DFT results

r2SCAN gives NaNbO2 (P63/mmc) a d_NN(Nb–O) of 2.15 angstrom and a d_NN(Na–O) of 2.32 angstrom.

r2SCAN gives Mg2GeSiN4 (#31) a d_NN(Si–N) of 1.74 angstrom, a d_NN(Ge–N) of 1.84 angstrom and a d_NN(Mg–N) of 2.03 angstrom.

r2SCAN predicts that cotunnite-type CaH2 has a d_NN(Ca–H) of 2.24 angstrom.

r2SCAN+rVV10 gives CuIn2PSe2 (#119) a d_NN(Cu–Se) of 2.42 angstrom and a d_NN(In–P) of 2.54 angstrom.

r2SCAN predicts that In2F3 (#12) has a d_NN(In–F) of 2.17 angstrom.

r2SCAN predicts that InAlO3 (#194) has a d_NN(Al–O) of 1.88 angstrom and a d_NN(In–O) of 2.17 angstrom.

r2SCAN predicts that Rb6Si2O7 (#14) has a d_NN(Si–O) of 1.63 angstrom and a d_NN(Rb–O) of 2.79 angstrom.

r2SCAN+U gives LiMnVF6 (#102) a d_NN(V–F) of 1.93 angstrom, a d_NN(Li–F) of 2.03 angstrom and a d_NN(Mn–F) of 2.08 angstrom.

r2SCAN+rVV10 predicts that HgCd3Se4 (P-43m) has a d_NN(Cd–Se) of 2.64 angstrom and a d_NN(Hg–Se) of 2.66 angstrom.

r2SCAN+rVV10 predicts that Cd3BeTe4 (#215) has a d_NN(Be–Te) of 2.48 angstrom and a d_NN(Cd–Te) of 2.82 angstrom.

r2SCAN+rVV10 gives HgCd2Se2S (#36) a d_NN(Cd–S) of 2.53 angstrom, a d_NN(Hg–S) of 2.55 angstrom and a d_NN(Cd–Se) of 2.64 angstrom.

r2SCAN gives skutterudite CeRu4P12 a nearest-neighbour spacing d(P–P) of 2.31 angstrom, a d_NN(Ru–P) of 2.35 angstrom and a d_NN(Ce–P) of 3.10 angstrom.